compound, space group, case, functional, remark, result
Pt3NiGeSi3, Pm, -, DFT (PBE), -, electronic density of states near the Fermi level (within about 0.2 eV) 0.283 states/eV per atom
Sn₂Ag₃Co₃, "R3m, No. 160", -, DFT-LDA, -, electronic density of states near the Fermi level (within about 0.2 eV) 0.929 states/eV per atom; spin polarization near the Fermi level -48.99 %; largest single-site spin moment (m_max) 1.406 μB
WNbS₂Te₂, "P3m1, No. 156", +1.5% uniaxial strain along [11-20], PBE+D3(BJ), -, electronic density of states near the Fermi level (within about 0.2 eV) 0.640 states/eV per atom; elastic strain energy 1.764 meV per atom; uniaxial normal stress (compression negative) 1.984 GPa
Mn2VSbTe5, -, sheet, DFT (PBEsol), -, electronic density of states near the Fermi level (within about 0.2 eV) 0.642 states/eV per atom; spin polarization near the Fermi level 55.11 %; largest single-site spin moment (m_max) 4.047 μB
Sn₂CuAg₅, "Pmm2, No. 25", -, SCAN, -, electronic density of states near the Fermi level (within about 0.2 eV) 0.251 states/eV per atom
rocksalt InAs, -, +0.8% biaxial strain in the (111) plane, DFT-LDA, -, electronic density of states near the Fermi level (within about 0.2 eV) 0.539 states/eV per atom; average band velocity magnitude at E_F 8.855 10⁵ m/s; elastic strain energy 0.975 meV per atom; mean biaxial stress (tension positive) 0.833 GPa
TaTiSi₂, "Pmm2, No. 25", -, WC, -, electronic density of states near the Fermi level (within about 0.2 eV) 0.415 states/eV per atom; average band velocity magnitude at E_F 6.093 10⁵ m/s
Pb₅C₄Ge, "R3m, No. 160", -, TPSS, -, electronic density of states near the Fermi level (within about 0.2 eV) 0.185 states/eV per atom
Ga₃Au, "Pm3̄n, No. 223", at 5 GPa, DFT (PBEsol), doubtful, electronic density of states near the Fermi level (within about 0.2 eV) 0.385 states/eV per atom
VHfSe₄, "R3̄m, No. 166", -, DFT (PBEsol), doubtful, electronic density of states near the Fermi level (within about 0.2 eV) 0.394 states/eV per atom; spin polarization near the Fermi level 57.39 %
Pb₃Sn₂Si₃, "R3m, No. 160", +2% biaxial strain in the (0001) plane, DFT (PBE), -, electronic density of states near the Fermi level (within about 0.2 eV) 0.152 states/eV per atom; elastic strain energy 6.774 meV per atom; mean biaxial stress (tension positive) 1.587 GPa
bcc Nb, -, -, r2SCAN meta-GGA, -, electronic density of states near the Fermi level (within about 0.2 eV) 1.450 states/eV per atom; average band velocity magnitude at E_F 5.860 10⁵ m/s